DFT results

C12H8Br2AuN4 [P-1, no. 2], pressure: 5 GPa
functional: r2SCAN+D3(BJ)
volume: 10 Å³ per atom

Ag6GaZn [P4/mmm, no. 123]
functional: DFT-PBEsol
volume: 16 Å³ per atom